Computed values

With PET-MAD-S 1.6 (machine-learned potential), we obtain for 8H-silicon carbide (#186) (-1.5% uniaxial strain along [0001]) an orientation-averaged phonon thermal conductivity at 300 K of 359.4 W m-1 K-1, a κL (⊥ c, 300 K) of 406.4 W m-1 K-1, a c-axis lattice thermal conductivity at 300 K of 265.6 W m-1 K-1 and an isotopically pure lattice thermal conductivity κ_pure at 300 K, averaged over x, y and z of 398.8 W m-1 K-1. Experimentally, SiC (4H, P63mc) has a thermal conductivity of 4.9 W/(cm K) (very high purity, lightly n-type). Experimentally, SiC (6H, P63mc) has a thermal conductivity of 490 W/(m K) (single crystal, in the basal plane, 300 K, n-type, N impurity 1e17 per cm3, longitudinal heat flow). Experimentally, unstrained SiC (6H, P63mc) has a thermal conductivity of 273 W/(m K) (single crystal, along c, 300 K, semi-insulating).